With DFT-r2SCAN, we obtain for the (110) surface of VPd (P4/mmm) (9.4 Å film) an electron work function of 4.38 eV.
Calculations on the (101) facet of Hf₃Ru₂Pd intermetallic (P4/mmm) (12.1 Å film) with DFT-r2SCAN yield an electron work function of 3.66 eV.
Calculations on the (110) surface of Rh3CoGa4 (P4/mmm) (4.2 Å film) with DFT-PBEsol yield an electron work function of 4.82 eV.
Calculations on the (100) facet of Fe₅Co₃ intermetallic (I4/mmm) (9.9 Å film) with DFT-HSE06 yield an electron work function of 4.67 eV.